Calculated properties

Formula  Symmetry  Functional  Result
tetragonal Mo₅TaW₄  P4/mmm  PET-MAD-S 1.6 (machine-learned potential)  shear modulus (Hill average) 98.39 GPa; Young's modulus (Hill average) 255.6 GPa; elastic constant C11 352.6 GPa; elastic constant C12 141.6 GPa; elastic constant C13 143.4 GPa; elastic constant C33 345.5 GPa
tetragonal CaCo₂GeSi  I4mm  DFT-PBEsol  density of states within about 0.4 eV of the Fermi level 0.522 states/eV per atom